| Compound | Space group | System | Method | Remark | On-site force constant of Ta (in any direction) [eV/Å²] |
|---|---|---|---|---|---|
| zinc-blende AlP | F-43m | Ta on Al's site, charge +2 | GGA-PBEsol | from a small supercell, whose images affect the defect strongly | 18.9 |